DFT results

formula & symmetry & functional & remark & result & experimental value \\
\hline
SrPd$_{2}$ZnGa & No. 119 & r²SCAN & - & density of states at the Fermi level 0.39 per eV per atom & - \\
Ta$_{2}$Co$_{2}$Pd & No. 127 & r²SCAN & metallic, and in good metals electrons carry most of the heat & B/G 2.05; compressional wave velocity 5.17 km s⁻¹; transverse sound velocity 2.81 km s⁻¹; average sound velocity 3.14 km s⁻¹; Debye temperature 386 K; glass limit of κ$_{lat}$ 1.0 W/m-K & - \\
Sc$_{4}$SbTe$_{4}$ & No. 12 & r²SCAN+rVV10 & - & Re ε$_{r}$ at 633 nm wavelength 10; imaginary dielectric function ε$_{2}$(633 nm) 9.9 & - \\
PtSi$_{4}$P$_{4}$ & No. 1 & HSE & - & computed E$_{g}$ (direct) 0.73 eV; computed band gap including spin-orbit coupling 0.31 eV; computed E$_{g}$^dir (with SOC) 0.70 eV & - \\
potassium tetrachlorochromate(II) & No. 139 & r²SCAN+U+rVV10 & - & computed energy gap E$_{g}$ in the insulating spin channel 5.60 eV & - \\
BaMoO4 & Pnma & r²SCAN + SOC & - & r2SCAN+SOC band gap 4.80 eV & BaMoO4 (scheelite, I41/a): optical gap = 4.5 eV (powder, ball-milled 5 h at 500 rpm, crystallite size 24 nm, UV-Vis absorption) \\
C$_{18}$H$_{20}$Cd$_{2}$N$_{10}$O$_{12}$ & No. 2 & r²SCAN+rVV10 & - & computed V(∂E$_{g}$^dir/∂V) 0.64 eV; modulus of hydrostatic compression 23.5 GPa & - \\
Ag$_{3}$Bi$_{3}$SnS$_{8}$ & No. 166 & r²SCAN & - & electron effective mass in the ab plane 0.49 m₀; effective electron mass in the c direction 1.6 m₀ & - \\
Ce2Pd2In & P4/mbm & r²SCAN & - & computed bandgap 0.00 eV & - \\
YAgSn$_{2}$Se$_{4}$ & No. 10 & r²SCAN+rVV10 & - & m$_{e}$* (DOS) 0.72 m₀; N$_{c}$ at 300 K 1.5e+19 cm^-3; ΔE to next CB 0.32 eV; effective mass of holes 0.35 m₀; valence band DOS mass 0.85 m₀; hole effective density of states (Nv) at 300 K 2e+19 cm^-3 & - \\
MoSeCl$_{3}$ & No. 15 & r²SCAN+U+rVV10 & - & elastic constant C$_{46}$ 1.0 GPa & - \\
BaCa$_{2}$CoF$_{8}$ & No. 10 & r²SCAN+U & - & Ba 5p PDOS per atom integrated over occupied states 5.9; occupied Ba 5p band centre relative to the VBM -9.68 eV; Co 3d PDOS per atom integrated over occupied states 7.1; occupied Co 3d band centre relative to the VBM -2.03 eV; F 2p PDOS per atom integrated over occupied states 5.8; occupied F 2p band centre relative to the VBM -2.84 eV & - \\
MgZr(PO$_{4}$)$_{2}$·4H$_{2}$O & No. 2 & r²SCAN & - & energy above the convex hull 0.0 meV/atom; cohesive energy (E$_{coh}$) 4.80 eV atom⁻¹; crystal density 2.66 g cm⁻³ & - \\
Rb$_{2}$PmTbO$_{4}$ & No. 10 & r²SCAN & - & E$_{form}$ -2.88 eV atom⁻¹ & - \\
MgAu$_{2}$Sn & No. 6 & r²SCAN & - & color coordinate L* 90; CIELAB red-green coordinate a* 0.00; b* coordinate in CIELAB colour space 2; C*$_{ab}$ 2 & - \\
PbTi$_{3}$O$_{7}$ & No. 11 & r²SCAN shifted to the HSE06 gap & - & threshold energy for direct absorption of 1 per micrometer 3.73 eV; computed absorption onset relative to the band gap 0.42 eV; threshold energy for direct absorption of 10 per micrometer 4.31 eV; absorption coefficient at 589 nm from direct transitions 0.00 per μm; ideal PCE at 0.5 μm absorber thickness (direct transitions only) 0.3 % & - \\